{"compound": "wurtzite AlN", "system": "P_Al defect, charge 0, atom: Al with 5 N at 1.94 to 2.06 Å, 4.8 Å from the defect", "method": "r²SCAN ΔSCF", "remark": "such values missed their lab check, which had only other elements", "change in aluminum 2p binding energy from its perfect-crystal value [eV]": -0.42, "Al 2p BE shift due to initial-state effects, relative to the perfect lattice [eV]": -0.32, "final-state contribution to the Al 2p core-level shift relative to the perfect crystal [eV]": -0.10}
{"compound": "α-Al2O3", "space_group": "R-3c", "system": "Cl on O's site next to N on O's site, charge 0, atom: Al with 4 O at 1.78 to 2.10 Å, 1 N at 1.90 Å and 1 Cl at 2.28 Å, 1.9 Å from the defect", "method": "r²SCAN ΔSCF", "remark": "such values missed their lab check, which had only other elements", "change in aluminum 2p binding energy from its perfect-crystal value [eV]": -0.48, "Al 2p BE shift due to initial-state effects, relative to the perfect lattice [eV]": -0.32, "final-state contribution to the Al 2p core-level shift relative to the perfect crystal [eV]": -0.16}